DFT results

formula & space group & method & result \\
\hline
RuMo2Te4 & P1 & r2SCAN+rVV10 & per-atom electron population of the occupied Te(5p) states 4.1; barycentre of the filled part of the Te 5p band referenced to the valence band edge E$_{v}$ -3.23 eV \\
CoPtSe$_{4}$ & C2/m & r2SCAN+rVV10 & abs. cross section per particle volume (small sphere in water, 400–700 nm) 14 μm²/μm³; abs. cross section per particle volume (small sphere in water, 700–1350 nm) 5.5 μm²/μm³ \\
IrSiS & P21 & DFT (r2SCAN) & single-crystal elastic constant C11 337 GPa; single-crystal elastic constant C12 83.6 GPa; single-crystal elastic constant C13 95.1 GPa; single-crystal elastic constant C22 377 GPa; single-crystal elastic constant C23 84.1 GPa; single-crystal elastic constant C33 356 GPa \\
C19H13Br2N3O2 & C2/c & r2SCAN+rVV10 & per-atom electron population of the occupied N(2p) states 3.6; barycentre of the filled part of the N 2p band referenced to the valence band edge E$_{v}$ -5.45 eV; per-atom electron population of the occupied Br(4p) states 5.1; barycentre of the filled part of the Br 4p band referenced to the valence band edge E$_{v}$ -2.53 eV \\
InTaS$_{2}$ & P-6m2 & DFT (r2SCAN) & abs. cross section per particle volume (small sphere in water, 400–700 nm) 18 μm²/μm³; abs. cross section per particle volume (small sphere in water, 700–1350 nm) 9.4 μm²/μm³ \\
Nb$_{2}$CoIrGe$_{2}$ & Pm & DFT (r2SCAN) & ΔE(VB1–VB2) 0.00 eV \\
K$_{3}$AcOs$_{2}$O$_{9}$ & P-3m1 & DFT (r2SCAN) & magnetic moment 0.0 μB/atom \\
Rb$_{2}$CuPS$_{4}$ & Fddd & r2SCAN + spin-orbit coupling & valence-band spin splitting Δ$_{v}$ 0.00 meV; valence-band linear Rashba/Dresselhaus spin-splitting coefficient 0.00 eV Å; conduction band spin-splitting energy 0.00 meV; spin-splitting strength α in the conduction band 0.00 eV Å \\